Computed values

Within r2SCAN, NaEu2AlP3 [C2/m, #12] is found to have a mean net atomic charge of Na from Bader analysis of 0.81 e, a mean net atomic charge of Eu from Bader analysis of 1.38 e, a mean net atomic charge of Al from Bader analysis of 2.12 e and a mean net atomic charge of P from Bader analysis of -1.90 e.
Fe2PdSe4 [C2/m] was studied in r2SCAN, where its computed band gap E_g equals 0.00 eV.
Within r²SCAN+rVV10, Ga4SnSb2Se [I-42m, #121] is found to have a C11 of 82.1 GPa, a C12 of 40.6 GPa, a C13 of 38.3 GPa, a C33 of 81.4 GPa, a C44 of 39.6 GPa and a C66 of 42.1 GPa.
Within r2SCAN, V4Cr [R-3m, #166] is found to have an Im ε_inter at ħω = 3 eV of 25 and an Im ε_inter at ħω = 5 eV of 8.0.
Within r²SCAN+U, Ni2InSnO6 [R3] is found to have an average Bader volume of Ni of 8.3 Å^3, an average Bader volume of In of 11.7 Å^3, an average Bader volume of Sn of 10.3 Å^3 and an average Bader volume of O of 11.8 Å^3.
Within r²SCAN+rVV10, C8H20N14Ni [P-1, #2] is found to have a B/G of 2.17, a longitudinal elastic wave velocity (v_l) of 4.43 km s⁻¹, a transverse wave speed c_T of 2.37 km s⁻¹, an average speed of sound of 2.64 km s⁻¹, a characteristic Debye temperature Θ of 394 K and a κ_min of 1.3 W/(m K).
Within r²SCAN shifted to the HSE06 gap + spin-orbit coupling, CsTl2LaBr6 [R3, #146] is found to have a direct-transition absorption onset at α = 1 × 10⁴ cm⁻¹ of 4.68 eV, a computed absorption onset relative to the band gap of 0.25 eV, a direct-transition absorption onset at α = 10 × 10⁴ cm⁻¹ of 4.88 eV, a linear absorption coefficient (direct transitions, 589 nm) of 0.00 per μm and an ideal PCE at 0.5 μm absorber thickness (direct transitions only) of 0.0 %.
Within r2SCAN, Co2NiZn [P4mm, #99] is found to have an Im ε_inter at ħω = 3 eV of 12 and an Im ε_inter at ħω = 5 eV of 7.0.
Within r2SCAN, MoNi2Rh2 [C2/m, #12] is found to have a smallest nickel–nickel separation d_min of 2.54 angstrom, a nearest-neighbour bond length d(Ni–Rh) of 2.58 angstrom, a nearest-neighbour bond length d(Mo–Ni) of 2.59 angstrom and a smallest rhodium–rhodium separation d_min of 2.60 angstrom.
Within r²SCAN shifted to the HSE06 gap, Ba2NdRuO6 [Fm-3m, #225] (remark: 4f levels left out) is found to have a static refractive index n(0) of 2.24, a high-frequency dielectric constant ε_∞ of 5.03, an index of refraction at 589 nm of 2.38, a direct-transition absorption onset at α = 1 × 10⁴ cm⁻¹ of 2.98 eV, a computed absorption onset relative to the band gap of 0.73 eV and a direct-transition absorption onset at α = 10 × 10⁴ cm⁻¹ of 3.07 eV.
Within r2SCAN, ordered Sr0.5Ca0.5Pd [P4/mmm, #123] is found to have an energy width ΔE of the hyperbolic window of 0.00 eV and an interband ε_2 averaged over 800–2500 nm of 34.
CaPd3O6 [Cmmm, #65] was studied in r²SCAN shifted to the HSE06 gap, where its static refractive index n(0) equals 3.22, its high-frequency dielectric constant ε_∞ equals 10.4, its index of refraction at 589 nm equals 3.91, its long-wavelength birefringence equals 0.243, its birefringence Δn at 589 nm equals 0.116 and its direct-transition absorption onset at α = 1 × 10⁴ cm⁻¹ equals 1.51 eV.